With B3LYP-D4/C-PCM with 12 explicit outer waters, we obtain for the aqueous species GaI2(H2O)4⁺ (six-coordinate octahedral, total spin 0) a mean Ga–I bond distance of 2.722 Å, a mean Ga–O(H2O) bond length of 2.052 Å, a no. of H-bonds donated to outer H₂O of 7 and a number of hydrogen bonds donated to the solute by outer-shell water molecules of 3.